zinc selenide Zn<sub>4</sub>Se<sub>5</sub> [C2, No. 5] by r2SCAN+rVV10 -> net magnetic moment μ 0.00 μB/atom
NbTlI<sub>3</sub>Br<sub>2</sub>Cl [P1, No. 1] by G0W0 with spin-orbit coupling -> theoretical band-gap energy 1.68 eV
potassium cobalt aluminum silicide KCo<sub>2</sub>Al<sub>8</sub>Si [Cmmm, No. 65] by r²SCAN -> ρ<sub>ph</sub>(300 K) along the best-conducting direction (r2SCAN) 7.62 micro-ohm cm, ρ<sub>max</sub>/ρ<sub>min</sub> over crystal directions in r2SCAN 2.61, phonon contribution to the resistivity at 77 K (Ziman formula, r2SCAN meta-GGA) 1.09 micro-ohm cm, phonon-limited (1/ρ)(dρ/dT) at room temperature from r2SCAN 0.406 % per K, Drude relaxation time at room temperature (r2SCAN) 36.4 fs, plasma energy ħω_p (r2SCAN) 3.31 eV
DyCsSb<sub>2</sub>Se<sub>5</sub> [Pnma, No. 62] by r2SCAN+rVV10 -> theoretical density 5.66 g/cc, E<sub>compound</sub> − E<sub>competing</sub> phases 5 meV/atom
In-Pb-Sn compound In<sub>8</sub>Pb<sub>2</sub>Sn [I4/mmm, No. 139] by r²SCAN -> ΔE<sub>f</sub> 0.03 eV atom⁻¹
Ba2CaZn2As2F4 [I4/mmm], gap: G0W0, wavelength: 193, thickness: 500 by r2SCAN with independent particles and G0W0's gap -> difference in optical absorption threshold between polarizations 0.69 eV, α(193 nm) 143.34 per μm, theoretical maximum solar cell efficiency for a film 500 nm thick 2.4 %, ε<sub>∞</sub> (IPA) 5.75
Hg<sub>4</sub>K<sub>3</sub>RbSb<sub>4</sub>Te<sub>10</sub>Se<sub>2</sub> [Pm, No. 6], temperature: 300 by r²SCAN -> LTC in the direction of easiest heat flow at room temperature from the phonon Boltzmann equation at the r2SCAN level 0.28 W/mK, r2SCAN-BTE orientationally averaged lattice thermal conductivity at room temperature in the isotopically pure limit 0.24 W/mK, 4-phonon to total scattering rate ratio for heat-carrying modes (phonon BTE, r2SCAN, 300 K) 19.1 %, thermal-conductivity-weighted median phonon mean free path at room temperature from r2SCAN BTE calculations 15.7 nm, phononic thermal conductivity κ<sub>ph</sub> parallel to the crystallographic a axis at room temperature from the BTE at the r2SCAN level 0.20 W/mK, BTE-calculated b-direction phonon thermal conductivity κ<sub>ph</sub> at room temperature in r2SCAN 0.28 W/mK
Lu2Si2O7 [P-31m] by r2SCAN0 -> static ε<sub>r</sub> 7.1
Ag<sub>3</sub>AsS<sub>4</sub> (silver tetrathioarsenate) [Pmn2<sub>1</sub>, No. 31] by DD-r2SCANH with spin-orbit coupling -> offset of the lowest direct gap above the band gap computed with DD-r²SCANH 0.00 eV
Ti<sub>2</sub>Sc<sub>2</sub>Be<sub>2</sub>MgO<sub>10</sub> [P2<sub>1</sub>/c, No. 14] by r²SCAN -> V/N 10.1 Å^3/atom
BiAuO2 [P21/m], gap: G0W0, wavelength: 248, period: 100, width: 30, height: 150 by Meep, on r2SCAN with the gap of G0W0@r2SCAN -> polarization extinction ratio (PER) of the wire grid at 248 nm 42.8 dB, WGP transmission T (λ = 248 nm) 40 %
Ca-Au compound CaAu<sub>5</sub> [F-43m, No. 216] by phonons alone in r2SCAN, at 300 K -> electron λ<sub>mfp</sub> (300 K, r2SCAN) 6.9 nm
rutile tantalum(IV) oxide by r²SCAN -> ΔE<sub>f</sub> -2.81 eV atom⁻¹
ZnGaGeN3 [C2221], temperature: 300 by HSE -> lattice thermal conductivity along the most conductive direction at room temperature from the Boltzmann transport equation with HSE06 79.34 W/mK, isotropic average of κ<sub>l</sub> at room temperature in the absence of isotopic disorder (HSE06 Boltzmann transport calculation) 81.49 W/mK, HSE06-BTE ratio of four-phonon to total scattering for heat-conducting modes at room temperature 3.0 %, phonon mean free path at which the normalized cumulative κ<sub>L</sub> reaches 0.5 (BTE with HSE06, T = 300 K) 361.4 nm, 300 K lattice thermal conductivity (LTC) along a from the Peierls–Boltzmann equation using HSE06 70.10 W/mK, lattice thermal conductivity along the b axis at room temperature from the Boltzmann transport equation with HSE06 72.36 W/mK
Al<sub>3</sub>Ga<sub>2</sub>Sb<sub>3</sub>Te<sub>3</sub> [P1, No. 1] by r2SCAN+rVV10 -> ΔE<sub>f</sub> -0.33 eV atom⁻¹
cesium magnesium tin chloride Cs<sub>2</sub>MgSnCl<sub>6</sub> [Fm-3m, No. 225], (311) surface by r²SCAN (remark: perhaps lowered by a distortion) -> surface formation energy 0.21 J/m^2
ScMnPd2Sb2 [P-4m2] by r²SCAN -> ΔE<sub>f</sub> -0.78 eV atom⁻¹
ZnGe<sub>4</sub>Te<sub>5</sub> [P3m1, No. 156], (01-12) surface by r2SCAN+rVV10 -> surface formation energy 0.45 J/m^2
Ti6OsTe2 [P-62m] by r2SCAN+rVV10 -> theoretical band-gap energy 0.00 eV
In<sub>4</sub>Se<sub>3</sub>S [P6<sub>3</sub>mc, No. 186] by HSE -> theoretical smallest direct gap 1.28 eV
TaOF3 [I4/m] by r2SCAN+rVV10 -> bulk modulus K 48 GPa
In<sub>2</sub>Te<sub>3</sub> (indium sesquitelluride) [P6<sub>3</sub>mc, No. 186] by optB86b-vdW -> ΔE<sub>f</sub> -0.24 eV atom⁻¹ [experiment: In2Te3 (cubic, F-43m): formation enthalpy -191.6 kJ/mol (298 K)]
Fe-Co-Ni compound Fe<sub>4</sub>CoNi [P-3m1, No. 164], transition: Curie by r2SCAN linear response -> T<sub>C</sub>^MFA (linear response) 2694 K, paramagnetic Curie temperature θ<sub>p</sub> from linear-response theory 2224 K, spin-wave bandwidth (linear response) 1267 meV
CaGeN<sub>2</sub> [P2<sub>1</sub>2<sub>1</sub>2<sub>1</sub>, No. 19] by r2SCAN+U -> net magnetic moment μ 0.00 μB/atom